Formula, Symmetry, System, Theory, Remark, Result, experiment
Tl2MnSiSe4 (1 0 0) surface, I-42m, film 11.9 angstroms in thickness, DFT (PBEsol), not the ground state, ionization potential 5.2 eV, -
Li2SeI6, R-3, "sheet, 2 layers", MS0, -, ionization potential 6.6 eV, -
LaRh2 (10-10) surface, P6_3/mmc, film 4.6 angstroms in thickness, r2SCAN+SOC, -, E_vac − E_F 2.6 eV, -
In3Ga3PAs5, Cm, "Al_Ga (site 2 of 3), 1 of 9 replaced", SCAN0, -, calculated maximum gap around the Fermi energy 1.834 eV; calculated gap between the highest occupied and lowest unoccupied levels 1.834 eV, -
La3CuAl3Si2, P31m, "Cu_i^{0}, 27-atom supercell, elemental reference states", r2SCAN meta-GGA, -, defect formation enthalpy ΔH_f 1.5 eV, -
ZrPt6Sn, P4/mmm, "Hf_Zr, 1 of 4 replaced", r2SCAN+SOC, -, DOS near E_F (about ±0.4 eV) 0.290 states/eV per atom, -
MoPt, P4/mmm, -, r2SCAN meta-GGA, -, DOS near E_F (about ±0.2 eV) 0.795 states/eV per atom; Fermi-surface average of v_F 4.741 10⁵ m/s, -
wurtz-stannite Cu2CdSiS4, -, "Hg_Cd, 1 of 4 replaced", DD-r2SCANH, -, calculated maximum gap around the Fermi energy 2.214 eV; calculated gap between the highest occupied and lowest unoccupied levels 2.214 eV, "undoped Cu2CdSiS4 (orthorhombic, Pmn21): band gap = 2.45 eV"
RuCo2PtAl4, R-3m, -, HSE06 hybrid DFT, -, DOS near E_F (about ±0.2 eV) 0.270 states/eV per atom, -
Ti2GeO6, C222, -, revTPSS, -, ΔH_f -2.5 eV/atom, -
InGaCrAlO6, R3, -, OFR2, -, calculated electronic band gap 1.7 eV, -
TiNb2Ru3, P4/mmm, "(110) surface, 8.6 Å film", r2SCAN meta-GGA, -, average nearest-neighbor distance 2.625 Å; film thickness (nucleus to nucleus) 6.828 Å; minimum nearest-neighbour distance 2.526 Å, -
Hf2NbCN2, I4mm, "Ta_Hf (next to 4 C and 2 N), 1 of 10 replaced", optB88-vdW, doubtful: it includes the strain energy of another functional's geometry, substitution energy E_sub 1.0 eV, -
Cs4Au2Cu2TeSe2S, P1, -, vdW-DF-cx, -, m_e* 0.48 m_e, -
Ba2Ga4PSe7, P2, two widely spaced dopants, HISS, -, calculated gap between the highest occupied and lowest unoccupied levels 1.212 eV; net magnetic moment of the simulation cell (spin only) 2 μ_B; largest single-site spin moment (m_max) 0.473 μ_B, -
ScRh3 (1 1 1) surface, Pm-3m, film 9.0 angstroms in thickness, r2SCAN meta-GGA, -, average nearest-neighbor distance 2.703 Å; film thickness (nucleus to nucleus) 6.623 Å; minimum nearest-neighbour distance 2.688 Å, -